First-principles data

ZrO2:Y (Pca2₁, 12.5% cation-site substitution, 3.12% of O sites vacant for charge balance), (001) thin film under +2% epitaxial strain, equal biaxial, one Zr28Y4O62 SQS supercell, single-domain, Cartesian 1 along the longest lattice vector of the polar cell, 3 along +P with fluorite as the zero of polarization by GGA-PBEsol (remark: not checked against measurements; a more distorted form of the stress-free polar phase is lower) → elastic stiffness constant C11 262 GPa, elastic stiffness constant C22 319 GPa, elastic stiffness constant C33 324 GPa, elastic stiffness constant C23 109 GPa, elastic stiffness constant C13 88 GPa, elastic stiffness constant C12 87 GPa
HF adsorbed on hydroxylated monoclinic HfO2(-111), with 2.3 terminal OH and 2.3 bridging OH per nm², coverage 0.76 per nm², reacted: split into F (on Hf) and H (on O), 1 F-H bond opened by ωB97M-V//r2SCAN+rVV10 (remark: not checked against measurements; other products may be lower) → ΔE_ads, reactive, from the gas phase (exothermic < 0) -1.82 eV
wurtzite AlN co-doped with Be (25% of cation sites) and Ge (25% of cation sites), relaxed lattice parameters and positions (zero stress), one Al24Be12Ge12N48 SQS, no configurational averaging by r2SCAN+rVV10 → average Bader charge of Al 2.50 e, average Bader charge of Be 1.73 e, average Bader charge of Ge 2.07 e, average Bader charge of N -2.20 e
gas-phase dissociative electron attachment e⁻ + GeEt3 → GeEt2⁻ + C2H5 by r2SCAN-D4//ωB97X-D3(BJ) (remark: not checked against measurements) → 0 K thermochemical threshold energy 1.10 eV
amorphous In-Ga-Zn oxide (In:Ga:Zn = 4:1:1), O atom (bonded to 3 In; to 3 In and 1 Zn without the defect; 3.50 Å from the defect) at interstitial H (charge -1; as a hydroxyl; nearest metals In at 2.3 Å, Zn at 2.4 Å, In at 2.6 Å, In at 2.7 Å and In at 3.4 Å) by r²SCAN (remark: not checked against measurements; a learned potential made the glass; it may ionize in a larger cell; metals trap two of the electrons, and in HSE06 such forms are almost never as stable as charge +1; includes a lasting rearrangement of the glass; without the cell's charged background, about 0.2 eV higher per unit of positive charge; with the core hole its sign may differ) → initial-state ΔBE(O 1s) vs. the O mean in the defect-free film -0.43 eV, initial-state chemical shift of the O 1s XPS binding energy from the same atom's defect-free value -0.25 eV
bare bixbyite Sc2O3(111), reaction Sc(HCOO)3* + 3 H* (on O) → Sc vacancy holding 3 H + Sc(HCOO)3(g) at a top Sc atom (originally bonded to 5 O), 1.67 nm² cell by HSE06-D3(BJ)//r2SCAN+rVV10 (remark: not checked against measurements; a state may be metastable; the last uptake includes an O atom's return to its site) → etch product desorption energy 5.17 eV
beta-Si3N4 (space group P63/m), Al on Si's site next to a vacancy of N, in its lowest form at each charge by HSE (remark: not checked against measurements) → relaxation volume in charge state 0 -0.3 Å^3, strain derivative of the formation energy in charge state 0 under tensile biaxial strain in the (001) plane 57 meV/%, dE_f/dε for uniaxial stress ∥ [100] (ε > 0 in tension, q = 0, min. over orientations) -10 meV/%, rate of change of the formation energy with uniaxial-stress tensile strain along [100], q = 0, highest value over orientations 36 meV/%
dissociation of cyclo[CH(CH3)CH2CH2CH2CH2]* into cyclo[C(CH3)CH2CH2CH2CH2]* and H* on the Si-terminated PtSi(011) surface (axes b < a < c) by harmonic transition-state theory on RPBE//rev-vdW-DF2 (remark: further bonds break past the saddle) → log10 of the site-normalized backward rate constant in s⁻¹ at unit coverages, 300 °C -0.3, log₁₀ of the surface reaction probability per collision from the gas phase at 300 °C -14.3
clean (110) surface of RuAl, C atom (in CF; bonded to F, and to Ru of the surface) of reacted CF3 (split into CF (on Ru) and 2 × F (on Al and Ru)), at a coverage of 1.00/nm² by r2SCAN on r2SCAN+rVV10 geometries (remark: other products may be lower) → ground-state Bader charge of C 0.45 e, Q_Bader of C (final state, incl. core-hole charge) -0.08 e, number of electrons gained by the adsorbate on core-hole formation from Bader analysis, which overestimates the charge transfer 1.22
quartz (SiO2) (space group P3_221, no. 154), C_{O}–C_{O} complex, charge -1, C1 symmetry, atom: one of the defect's two C, with 1 C and 2 Si as neighbours by r²SCAN → largest eigenvalue of the on-site force-constant matrix (all other atoms held fixed) 40.6 eV/Å², second-largest eigenvalue of the single-atom Hessian (all other atoms frozen) 31.5 eV/Å², smallest eigenvalue of the on-site force-constant matrix with all other atoms held fixed 7.66 eV/Å²
Er-substituted Pbca HfO2 (antipolar orthorhombic), Er/(all cations) = 12.5%, compensating O vacancy site fraction = 3.12%, relaxed lattice parameters and positions (zero stress), one Hf28Er4O62 SQS, no configurational averaging by HSE06 on r2SCAN+rVV10 geometries (remark: not checked against measurements) → energy relative to the polar orthorhombic Pca2_1 phase -1.6 meV per formula unit
Ag (space group Fm-3m), Zr on Ag's site at the intrinsic stacking fault on (111) by r2SCAN (VASP) → ΔV_rel at a site remote from the fault plane 5.0 Å^3
one Ru adatom on strained W(110) (ε_xx = ε_yy = +1.5%) by RPBE (remark: not checked against measurements) → lowest-barrier direction's hop activation energy 0.802 eV
reaction IrCl(CO)3(g) + 1/4 N2H4(g) → Ir(s) + 3 CO(g) + 1/4 N2(g) + HCl(g) by r2SCAN+rVV10//rev-vdW-DF2 (remark: this method missed its lab check, putting depositions too far uphill) → reaction energy (electronic) 2.01 eV, free energy change of the reaction at 200 °C, 1 bar of each gas -0.19 eV, free energy change of the reaction at 300 °C, 1 bar of each gas -0.59 eV, free energy change of the reaction at 400 °C, 1 bar of each gas -0.99 eV
cyclo[CCHCHCHCH]* on Si-terminated TaSi2(10-12) by r2SCAN+rVV10//rev-vdW-DF2 (remark: the same calculation in rev-vdW-DF2 missed its lab check) → ΔE_form (ref. CH4(g) and H2(g)) 5.96 eV
product complex for the gas-phase silylation reaction Ni(CH2CHCH2)2 + SiH4 → Ni(CH2CHCH2)(SiH3) + CH3CHCH2, multiplicity = 1 by PW6B95-D3(BJ)//ωB97X-D3(BJ) (remark: not checked against measurements) → enthalpy minus the summed enthalpies of the isolated reactants, all at 298 K -49.4 kJ mol⁻¹
freestanding Al2O3 thin film with (001) surfaces and 4 cation layers derived from the bulk θ structure (C2/m), indices in the a, b, c = 11.8, 2.9, 5.6 Å setting, adsorbate-free by HSE06 on r2SCAN+rVV10 geometries (remark: this method missed its lab check; it may have no barrier to the lower form; only metastable; the k-mesh can miss a band edge) → ionisation energy from the bulk band edge (mean of both faces) 8.47 eV
gas-phase reaction SiH2(NMe2)2 → Si(NMe2)2 + H2 by transition-state theory on PBE0-D3(BJ) (remark: not checked against measurements) → log10 of the high-pressure-limit rate constant in s⁻¹ at 200 °C -18.6, log10 of the high-pressure-limit rate constant in s⁻¹ at 300 °C -12.9, log10 of the high-pressure-limit rate constant in s⁻¹ at 400 °C -9.0
single gas-phase pair of neutral S and Mo atoms, head-on impact, CM-frame energies, lowest electronic state obtained by scalar-relativistic CCSD(T) (remark: not checked against measurements) → distance of closest approach at 10 eV 1.469 Å, distance of closest approach at 30 eV 1.280 Å, distance of closest approach at 100 eV 1.022 Å, distance of closest approach at 300 eV 0.786 Å, distance of closest approach at 1000 eV 0.538 Å, distance of closest approach at 3000 eV 0.3671 Å
polar orthorhombic Hf0.5Zr0.5O2 whose cation sites are 3.12% Ga and 3.12% Sc, with 1.56% of the O sites vacant to compensate, all stresses relaxed to zero, one SQS model Hf15Zr15GaScO63, homogeneous (not domain-wall) switching with polar and spacer layers swapped by r2SCAN+rVV10 → mean anion shift relative to the cation sublattice 0.522 Å, anion effective charge Z_eff averaged over its displacement -1.96 e
hexagonal wurtzite ZnO(0001) surface hydroxylated with 5.6 bridge-bonded OH per nm², reaction OH* + aniline → NHPh* + H2O (surface group's replacement), surface supercell of 1.08 nm² by r2SCAN+rVV10 (remark: not checked against measurements; the polar slab has an unscreened field; the product isn't quite the equation's) → reaction energy ΔE, separated reactants → separated products 0.11 eV, reaction energy excluding product desorption (separated reactants to adsorbed products) -1.27 eV, energy cost of desorbing the gaseous product from the surface 1.38 eV
aqueous [TiO(C2O4)(OH)2]²⁻, distorted square pyramidal, singlet, ligand bound by 2 carboxyl O; ligand, in any protonation state: oxalate by B3LYP-D4/C-PCM with no outer waters → highest harmonic frequency 3819 cm-1
InAl7N8 (space group Cm), Bi on Al's site, an ordered alloy, on the 2a site with 4 N neighbours at a mean 1.91 Å by r2SCAN with HSE06 band edges → E_ZPL (electron capture, initial charge +1) 2.27 eV, reorganisation energy λ for electron capture by a centre of charge +1 0.62 eV, average phonon energy for electron capture in charge state +1 79 meV, lower bound on the Huang–Rhys factor S for electron capture in charge state +1 7.9, classical energy barrier to non-radiative electron capture by the defect in charge state +1 1.08 eV, emission FWHM at 300 K for electron capture in charge state +1 0.55 eV
Cl on the Al site at the coincidence interface between Al3Sc(111) and Ti-terminated TiN(111), solute substitution for Al at a distance of 3.6 Å from the interface plane, one solute per 0.87 nm², 1:4 surface-cell coincidence, 0° rotation, strain on TiN -3.4% and -3.4% by r²SCAN (remark: not checked against measurements; an idealized interface, with no sites tried inside the TiN) → segregation energy E_seg (zero: solute substituting in bulk Al3Sc, negative: bound) -0.22 eV
reaction of MoCl5 with SiH2Cl2 to form Mo(SiHCl2)Cl4 and HCl in the gas phase by PW6B95-D3(BJ)//ωB97X-D3(BJ) (remark: not checked against measurements) → ΔH_rxn at 298 K 25.0 kJ mol⁻¹
SiI2N(CH3)2(ads) → N(CH3)2(ads) + SiI2(ads) on C54-phase TiSi2(111) with Si termination by r2SCAN+rVV10//rev-vdW-DF2 (remark: not checked against measurements) → ΔE of reaction with adsorbates at infinite separation 0.21 eV
C (space group Fd-3m, no. 227), perfect screw dislocation, b = 1/2⟨110⟩, ξ ∥ ⟨110⟩, most favourable core geometry identified, periodic array of dipoles with cores spaced 10 Å by r²SCAN (remark: not checked against measurements) → min. core bond angle 93 degrees, max. bond angle in the core region 125 degrees, (ΔV/V_bulk)_min of the atomic Voronoi cells at the core -6.3 %, upper limit of the per-atom Voronoi volume change with respect to the perfect crystal, core region 13.9 %
pristine (-111) facet of monoclinic-phase ZrO2, etch step PF3(g) → F (on 1 Zr) + PF2 (on 1 O and 2 Zr) (PF3 breaking its P-F bond), in-plane cell area of 1.33 nm² by r2SCAN+rVV10 (remark: the saddle covers only a later part of the step; charges from the smooth valence density) → partial charge (Bader) on the reacting zirconium at the transition state 2.71 e, partial charge (Bader) on the reacting oxygen at the transition state -1.49 e, partial charge (Bader) on the reacting phosphorus at the transition state 2.30 e, partial charge (Bader) on the reacting fluorine at the transition state -0.74 e
SiC (space group P63mc), P on Si's site at the Si core of the basal 30° Shockley partial, 4H polytype, Burgers vector 1/3⟨1-100⟩, line along ⟨11-20⟩, glide plane (0001), core structure: glide set, with its core atoms paired along the line, one defect per 12.3 Å of line by r²SCAN (remark: this method missed its lab check in Si) → binding energy to the dislocation in charge state +1 (positive = attractive) 0.77 eV
SiH2* on Ni/Si-terminated NiSi(111) by RPBE//rev-vdW-DF2 (remark: the same calculation in rev-vdW-DF2 missed its lab check) → ΔE_form (ref. SiH4(g) and H2(g)) -0.40 eV
rutile TiO2 codoped with 1 Ga_Ti and 1 Ta_Ti per 16 f.u., lowest arrangement found, stress-free, space group Fmmm by r2SCAN+rVV10 (remark: not checked against measurements) → largest deviation of O from its ideal lattice site 0.02 Å
H-terminated Si(111) (one H per top-layer Si atom), C atom (in C5H3F6O2; bonded to H and 2 C) of reacted hexafluoroacetylacetone (enol) (turned into C5H3F6O2 (with H from the slab, on Si)), at a coverage of 0.87/nm² by HSE06 ΔSCF on r2SCAN+rVV10 geometries (remark: not checked against measurements; other products may be lower) → C 1s core-level shift (CLS) referenced to C bonded to H and 2 C atoms in gas-phase hexafluoroacetylacetone (Hhfac) -2.35 eV